{"formula": "low-density amorphous InGaZnO4 (5.24 g/cm³)", "case": "O atom (bonded to 2 In and 1 Ga; 2.75 Å from the defect) at interstitial H (charge -1; as H on metal; nearest metals Zn at 1.6 Å, In at 2.0 Å, Ga at 2.9 Å, Ga at 3.1 Å and In at 3.3 Å)", "xc": "HSE06 on r2SCAN geometries", "remark": "such values missed their lab check; a learned potential made the glass; usually not the lowest form at this charge", "¹⁷O C_Q [MHz]": 5.02}